Simulation summary

formula & symmetry & system & theory & remark & result \\
\hline
MgO & - & lithium-for-magnesium substitution (LiMg), charge +1, spin 1, about Cs symmetry, nucleus: O with 5 Mg at 2.07 to 2.11 Å and 1 Li at 2.09 Å, 2.97 Å from the atom with the most spin & r2SCAN on HSE06 geometries & HSE06, which gave the structure, may spread the hole too far; in a test radical the isotropic part was over 25% off the all-electron value & ¹⁷O isotropic hyperfine coupling constant -4.82 MHz; ¹⁷O anisotropic hfi parameter (A∥ − a)/2 -4.72 MHz \\
the reaction Al(dmap)Cl* → AlCl* + dmap* on Al/Cu-terminated η2-CuAl(001) (axes b < c < a) & - & dmap: 1-dimethylamino-2-propoxide & RPBE//rev-vdW-DF2 & DFT didn't follow the whole path & E_TS − E_IS, with the adsorbed reactant as initial state 1.31 eV \\
amorphous In-Ga oxide (In:Ga = 2:1) & - & O atom (bonded to 3 In and 1 Ga; 2.97 Å from the defect) at interstitial H (charge -1; as a hydroxyl; nearest metals Ga at 2.6 Å, In at 2.7 Å, In at 2.7 Å, In at 2.8 Å and Ga at 3.0 Å) & HSE06 on r2SCAN geometries & such values missed their lab check; a learned potential made the glass; it may ionize in a larger cell; metals trap two of the electrons, and in HSE06 such forms are almost never as stable as charge +1 & ¹⁷O quadrupolar coupling constant C_Q -2.98 MHz \\
(001) surface of anatase TiO2, initially clean, following adsorption of 3.1 HF nm⁻² & - & 1.28 nm^2 surface supercell & r2SCAN+rVV10 & a rebuilt layer, which a real surface needn't reach; from a provisional projection; the starting surface has a lower form & mean ICOHP per H–O bond, added H with 1 O neighbours -9.33 eV; avg. H-O bond order from ICOBI, added H on 1 O 0.74 \\
saddle-point geometry for Si migrating into the ferromagnetic Ni(100) surface & - & 1.8 Si atoms/nm² coverage, between the energetically preferred surface site and the preferred site 2.15 to 4.3 Å below the surface & rev-vdW-DF2 & the saddle leads to a state with a displaced host atom & max. host atom displacement 1.08 Å; host-lattice strain energy 3.72 eV \\
Si2H6 adsorbate on the silicon-terminated (10-12) face of TaSi2 already covered by 11.8 additional silicon atoms per square nanometer & - & cell cross-section 1.53 nm^2 & r2SCAN+rVV10//rev-vdW-DF2 & the same calculation in rev-vdW-DF2 missed its lab check on clean surfaces & chemisorption or physisorption energy (negative if bound) -0.46 eV \\
aqueous Si-Si bond cleavage of Si(OH)-Si by HF2⁻ plus NH4⁺, ten-atom silicon cage capped with H, corner site, as on the (111) face (cluster model) & - & 3 more waters included explicitly, 1 mol dm⁻³ etchant with its components already associated, proceeds associatively & ωB97M-V/SMD//B3LYP-D4 & this method missed its lab check & Gibbs free energy of activation ΔG‡ at 25 °C for the greatest climb from the reactants or any previously reached minimum 75.5 kJ/mol; log10 of the reaction rate per bond in 1/s from the Eyring equation at 25 °C with the preassociated etchant complex at 1 M -0.4 \\
ordered Hf0.5Zr0.5O2 & Pc & aluminum-lanthanum pair (AlHf–LaZr), polar orthorhombic phase, Hf and Zr in alternate (001) planes, charge -1, spin 1/2, about C1 symmetry, nucleus: Hf with 7 O at 2.02 to 2.35 Å, 3.65 Å from the atom with the most spin & DD-PBE0 on HSE06 geometries & this charge is never the stable one; the isotropic part lacks core polarization & ¹⁷⁷Hf isotropic hyperfine parameter a_iso -5.39 MHz; axial part (A∥ − A_iso)/2 of the ¹⁷⁷Hf hyperfine tensor 1.15 MHz \\
SiMe3(NHSiMe3) adsorbed on Si(100)-(2×1), with one F on each dimer atom & - & molecular adsorbate, areal density 0.85 nm⁻² & ωB97M-V//r2SCAN+rVV10 & not checked against measurements & E_slab+ads − E_slab − E_ads,free -0.50 eV \\
zircon-type ZrSiO4 & - & nitrogen-for-oxygen substitution (NO), μ_tot(q = +5) = 0 μB, μ_tot(q = +4) = 1 μB, q = +4 in a metastable atomic configuration & HSE06 hybrid DFT & it has rearranged away from the named sites; the same atoms are lower as another defect; an unsure charge correction & (4+/5+) CTL above the VBM 2.18 eV; (4+/5+) CTL below the CBM 4.28 eV \\
amorphous InGaO_x (In/Ga = 1/1) & - & In atom (bonded to 6 O; 3.65 Å from the defect) at an O vacancy with one H 2.1 Å away (charge -1; as H on metal; the missing O was bonded to 2 In and 1 Ga; the metals nearest to the vacant site are Ga at 1.6 Å, In at 2.0 Å, In at 2.2 Å, In at 3.7 Å and Ga at 3.7 Å) & r2SCAN meta-GGA & not checked against measurements; a learned potential made the glass; it may ionize in a larger cell; metals trap two of the electrons, and in HSE06 such forms are almost never as stable as charge +1; without the cell's charged background, about 0.2 eV higher per unit of positive charge; with the core hole its sign may differ & initial-state chemical shift of the In 1s binding energy from its mean in the defect-free film 0.08 eV; initial-state In 1s core-level binding energy shift relative to the same atom in the defect-free structure -0.13 eV \\
O3 adsorbed on bare Ge(111), with adatoms and rest atoms (2×2) & - & coverage 0.60 per nm², intact & RPBE-D3//r2SCAN+rVV10 & the same calculation in r2SCAN+rVV10 missed its lab check; at best metastable, as a reacted form is lower in r2SCAN+rVV10; a bond of the surface opens & E_slab+ads − E_slab − E_ads,free -2.12 eV \\
a-SiO2 capped with 2.1 trimethylsiloxy and 2.1 OH groups per nm² & - & C atom (in C11H20O2; bonded to O and 2 C, and to C of the surface) of reacted 2,2,6,6-tetramethyl-3,5-heptanedione (enol) (turned into C12H23O2 (with CH3 from the slab, on Si)), surface coverage 0.69 nm⁻² & r2SCAN ΔSCF on r2SCAN+rVV10 geometries & its lab check passed, but had no case like this; one small patch, and a learned potential made the glass; the surface is metastable, as it has a lower form; other products may be lower & C 1s core-level binding energy (CLBE, from the surface's pre-adsorption vacuum level, aligned to one measured peak) 291.10 eV \\
second transition state in the aqueous cleavage of the Si-H bond of SiF3-H by NH2O⁻ & - & 3 further explicit waters, etchant at 1 mol/L, associative path; at this point: Si-O forms & B3LYP-D4/C-PCM & - & Si–H(leaving group) distance 1.490 Å; imaginary frequency (absolute value) 57 1/cm; d(Si–O) of the forming bond 2.964 Å; angle between the incoming and leaving groups at the reaction center 77 ° \\
the reaction N2O* → NO* + N* on Mo(110) precovered with 10.7 O per nm² & - & 1.12 nm² cell & harmonic transition-state theory on rev-vdW-DF2 & this method missed its lab check on clean surfaces' barriers; the layer rearranges into a higher form than its reference, and a lower one may exist; an adsorbed state may be short-lived; it may split as it lands; the layer has a lower arrangement that the search missed; the barrier may be far too high, as the path may not begin at the reactant's lowest pose; the barrier may be far too high, as the top wasn't joined to the reactant; no saddle, as the path falls straight to the products & log10 k_fwd (s⁻¹) at 200 °C 7.0; log10 k_fwd (s⁻¹) at 300 °C 8.3; log10 k_fwd (s⁻¹) at 400 °C 9.1 \\
amorphous InGaO_x (In/Ga = 1/2) & - & O atom (bonded to 2 In and 1 Ga; 2.89 Å from the defect) at an O vacancy holding two H (charge +2; as one H on metal and a hydroxyl; the missing O was bonded to 3 Ga; nearest metals Ga at 1.8 Å, Ga at 2.3 Å, Ga at 2.7 Å, Ga at 3.0 Å and Ga at 3.0 Å) & LAK on r2SCAN geometries & such values missed their lab check; a learned potential made the glass; the sign means little, as η is near 1 & ¹⁷O quadrupolar coupling constant C_Q 4.18 MHz \\
bixbyite Y2O3 & - & hafnium-vacancy pair (HfY–VY), charge -1, spin 1/2, on the Y site with 6 O at a mean 2.28 Å and the Y site with 6 O at a mean 2.28 Å, about C1 symmetry, nucleus: Y with 6 O at 2.21 to 2.37 Å, 2.28 Å from the atom with the most spin & r2SCAN on HSE06 geometries & this charge is never the stable one & local spin population from Voronoi analysis -0.011 electrons \\
AlN & - & carbon-zirconium pair (CN–ZrAl), charge -1, spin 1/2, about Cs symmetry, nucleus: N with 3 Al at 1.84 to 1.88 Å and 1 Zr at 2.09 Å, 2.09 Å from the atom with the most spin, mean of 2 alike & PBEsol on HSE06 geometries & - & C_Q(¹⁴N) -0.91 MHz; local spin population from Voronoi analysis 0.040 electrons \\
Mo in place of an interfacial Ni atom in the NiAl(110)/Ru(0001) coincidence cell & - & solute on the most open Ni site, 0.93 nm² per solute atom, 8:15 surface-cell match, 30° rotation, Ru strain -0.2% and -2.2% & r2SCAN meta-GGA & not checked against measurements; an idealized interface, with no sites tried inside the Ru & solute segregation energy, referenced to a substitutional site in bulk NiAl (negative values favour segregation) -0.71 eV \\
the gas-phase dissociation Ru(allyl)Br(CO) → Ru(allyl)Br + CO & - & - & CCSD(T)//ωB97X-D3(BJ) & not checked against measurements; some of this molecule's thresholds have a large triples correction & BDE at 0 K 2.10 eV \\
chlorinated monoclinic HfO2(-111), with 9.2 Cl per nm² & - & reaction Hf* + 4 Cl* + 2 H2O(g) → Hf vacancy + HfCl2(OH)2(g) + 2 HCl(g) at a top Hf atom (originally bonded to 4 O and 3 Cl), 1.31 nm² cell & RPBE//r2SCAN+rVV10 & r2SCAN+rVV10 missed its lab check on which materials etch; includes the strain of a crowded layer; may include a rearrangement of the surface & overall reaction energy, normalised to the number of atoms removed -1.87 eV \\
bare (10-10)-oriented GaN surface & - & ordered monolayer of the carboxylic acid C19H38O2 (R-COOH → RCOO* + H*, R = octadecyl, H* on a surface anion), coverage 3.04 molecules nm⁻², 1 per surface cell & r2SCAN+rVV10 on rev-vdW-DF2 geometries & this kind of calculation missed its lab check; such changes were mostly too negative & work function shift ΔΦ on coating (vacuum-level step, excluding band bending) -1.26 eV \\
alpha-Al2O3 & - & calcium-fluorine pair (CaAl–FO), most stable configuration of each charge state & r2SCAN meta-GGA & not checked against measurements & V_rel (q = -2, E_F = VBM) 17.9 Å^3; Ω_rel for q = -2 with E_F at the conduction-band minimum 2.0 Å^3; dΔE_f/dε for (001) in-plane biaxial strain (positive in tension), q = -2, ε_F = 0 at the VBM -742 meV/%; dE_f/dε for uniaxial stress ∥ [100] (ε > 0 in tension, q = -2, E_F = E_VBM, min. over orientations) -289 meV/%; strain coefficient of the formation energy (tension positive) for uniaxial loading along [100] with free lateral relaxation, most positive over orientations, charge -2, Fermi level at E_V -243 meV/% \\
a shorted capacitor of polar (Pca21) Hf0.5Zr0.5O2 (001) between Mo(110) electrodes & - & 10 cation planes thick, ordered alloy, bcc Mo strained to fit the film, abrupt single-domain model, polarization counted from cubic fluorite & TASK on r2SCAN+rVV10 geometries & not checked against measurements & through-thickness electric field in the film (positive along P, negative against it) -0.5 MV/cm \\
amorphous Ga2O3 & - & Ga atom (bonded to 5 O; 3.41 Å from the defect) at an O vacancy (charge +2; the missing O was bonded to 3 Ga; nearest metals Ga at 1.6 Å, Ga at 2.1 Å, Ga at 2.2 Å, Ga at 3.1 Å and Ga at 3.3 Å) & LAK on r2SCAN geometries & such values missed their lab check; a learned potential made the glass; includes a lasting rearrangement of the glass & ⁷¹Ga quadrupole coupling constant (C_Q) 23.6 MHz \\
an N vacancy near the interface of SiO2 on Si3N4 (model 2) & - & 0.0 Å into the amorphous Si3N4 from interface 1 & r2SCAN meta-GGA & one site in one model; a metastable level in HSE06; the glass itself may hold the carrier; the defect moves or rebonds away from this site; includes a wider rearrangement of the stack; its rebonding leaves an atom further out short of a bond; an unsure charge correction; the same calculation in HSE06 missed its lab check & E_t − E_v (+3/+2), a-Si3N4 0.11 eV \\
Al2O3-on-GaN heterostructure with (0001) substrate orientation & - & N atom (bonded to 3 Ga at 1.92 to 1.93 Å; 2.2 Å from the defect's centre; 6.1 Å into the GaN from the interface at the N face (000-1) of GaN) at a Ga vacancy (charge 0; spin moment 3 μB; 6.1 Å into the GaN from the interface at the Ga face (0001) of GaN) in a stack & r2SCAN ΔSCF on HSE06 geometries & atoms' shifts narrowly missed their lab check; one small model of the interface; the glass has partly ordered; the mean of any spin-split line & ΔE_B(N 1s) relative to the same atom in the defect-free system -1.20 eV \\
Rh(EtCp)(chd) adsorbed on Rh(211) precovered with 7.3 CO per nm² & - & 1.78 nm² cell, chd: 1,3-cyclohexadiene & r2SCAN+rVV10//rev-vdW-DF2 & the same calculation in rev-vdW-DF2 missed its lab check on clean surfaces; an adsorbate's ring lies on the surface, and has nearly left its metal; the slab's lower magnetic state isn't used; it binds differently on the clean surface & coverage-induced change in adsorption energy from the clean surface (positive if weaker) 1.01 eV \\
gas-phase proton-transfer reaction BClI2 + HI → BI3 + HCl & - & - & PW6B95-D3(BJ)//ωB97X-D3(BJ) & the same calculation in ωB97M-V missed its lab check on activation energies & activation enthalpy at 298 K relative to the separated reactants on the singlet surface 95.5 kJ/mol \\
amorphous In-Ga-Zn-O (In:Ga:Zn = 5:1:3) & - & In atom (bonded to 6 O; 2.06 Å from the defect) at an O vacancy (charge +2; the missing O was bonded to 2 In and 2 Zn; nearest metals In at 2.1 Å, Zn at 2.2 Å, In at 2.6 Å, Zn at 2.8 Å and In at 3.4 Å) & HSE06 on r2SCAN geometries & such values missed their lab check, which had only other elements; a learned potential made the glass & indium-115 quadrupolar coupling C_Q -85 MHz \\
gaseous TiH2Cl & - & name: chlorodihydridotitanium & binary-encounter-Bethe (BEB) theory on Hartree-Fock orbitals with an ωB97M-V threshold & not checked against measurements & electron-impact TICS at 10 eV 0.0742 Å²; electron-impact TICS at 12 eV 0.273 Å²; electron-impact TICS at 15 eV 1.36 Å²; electron-impact TICS at 20 eV 3.37 Å² \\
Si2CN4 & Aea2 & ruthenium-for-carbon substitution (RuC) & DD-RSH-CAM & - & d_NN(Ru–N) at q = -1 1.73 Å; Ru off-site displacement, q = -1 1.20 Å; d_NN(Ru–N) at q = -2 1.76 Å; Ru off-site displacement, q = -2 1.26 Å; d_NN(Ru–N) at q = -4 1.87 Å; Ru off-site displacement, q = -4 1.80 Å \\